Simulation summary

Within r2SCAN+rVV10, BiLu₃S₆ (C2/m) is found to have a rigidity modulus of 20 GPa and an E of 50 GPa.
Mo₂WTa₂O₁₄ (P1) was studied in r2SCAN+rVV10, where its rigidity modulus equals 37 GPa and its E equals 80 GPa.
Within r2SCAN, SiC (silicon carbide) (Pnma) is found to have a rigidity modulus of 186 GPa and an E of 435 GPa. As measured, SiC (6-layer polytype, P63mc) has a Young's modulus of 421 GPa (ceramic, 298 K, densified with 0.5 wt% B4C and 2 wt% C, mostly 6H with some 15R). As measured, SiC (α, P63mc) has a shear modulus of 179 GPa.
Within r2SCAN+rVV10, Cr₅ScTe₉ (P3̄) is found to have a rigidity modulus of 30 GPa and an E of 75 GPa.
Within PBEsol, BaZn(PO4)F (P21/c) is found to have a rigidity modulus of 27 GPa and an E of 69 GPa.
PtSbTe (P2₁3) was studied in r2SCAN+rVV10, where its rigidity modulus equals 45 GPa and its E equals 119 GPa.
Within r2SCAN, Mg₄CsB₃N₆ (C2/m) is found to have a rigidity modulus of 26 GPa and an E of 71 GPa.
Ga₃Co₄Ge (Im3̄m) was studied in r2SCAN, where its rigidity modulus equals 83 GPa and its E equals 217 GPa.
CuScGe (P6̄2m) was studied in r2SCAN, where its rigidity modulus equals 75 GPa and its E equals 185 GPa.
Within r2SCAN+rVV10, TlInTeO6 (P321) is found to have a rigidity modulus of 53 GPa and an E of 142 GPa.
Within r2SCAN, GeSi (R3̄m) is found to have a rigidity modulus of 62 GPa and an E of 150 GPa.
Within r2SCAN, Au₄BaRb₂ (R3̄m) is found to have a rigidity modulus of 4 GPa and an E of 11 GPa.
Within r2SCAN, AuMo₂Ti (P4/nmm) is found to have a rigidity modulus of 93 GPa and an E of 243 GPa.
Zr₂ScKN₄ (R3̄m) was studied in PBEsol, where its rigidity modulus equals 93 GPa and its E equals 231 GPa.
Within r2SCAN+rVV10, Hg₈MoP₁₅ (Cm) is found to have a rigidity modulus of 14 GPa and an E of 38 GPa.
Within r2SCAN, CsCa3SiAs (P4/nmm) is found to have a rigidity modulus of 17 GPa and an E of 42 GPa.
Within r2SCAN, GeSiO4 (P3121) is found to have a rigidity modulus of 35 GPa and an E of 83 GPa.
Within r2SCAN, ScTh₂C₂As (P6₃/mmc) is found to have a rigidity modulus of 47 GPa and an E of 124 GPa.
Within r2SCAN+D4, Li₃Cu(C₆H₄O₃N)₄·4H₂O (P1) is found to have a rigidity modulus of 6 GPa and an E of 16 GPa.
Al₇O₉N (C2/m) was studied in r2SCAN, where its rigidity modulus equals 107 GPa and its E equals 273 GPa.
BeAgNaSiS₄ (I4̄) was studied in r2SCAN, where its rigidity modulus equals 21 GPa and its E equals 57 GPa.
Y₃LaO₆ (R3) was studied in r2SCAN, where its rigidity modulus equals 59 GPa and its E equals 155 GPa.
Within r2SCAN, Hf₂Si₂SbSe (P4/nmm) is found to have a rigidity modulus of 88 GPa and an E of 213 GPa.
Al₂FeReTa₂ (Cmcm) was studied in r2SCAN, where its rigidity modulus equals 112 GPa and its E equals 284 GPa.